## amorphous Si2N2O substrate exposing 1.7 NH2, 3.4 OH and 3.4 NH sites per square nanometer, reaction O-[C3H9Si]* + HfCl4 → O-HfCl3* + [C3H9Si]Cl at a full inhibitor layer of (dimethylamino)trimethylsilane (bound by SiMe3(NMe2) + H* → SiC3H9* + C2H7N; 2.5 per nm²), less one molecule per cell,, 1.18 nm² surface unit cell
HSE06-D3(BJ)//r2SCAN+rVV10 results
remark: not checked against measurements; its edge-sharing tetrahedra may be unusually reactive; one patch of a glass that a learned potential made; the slab has a lower form
ΔE‡ relative to the separated reactants: 0.45 eV
activation energy from the adsorbed state: 1.70 eV
energy of the adsorbed products relative to the separated reactants: -0.90 eV
reaction energy from the separated reactants to the separated products: -0.38 eV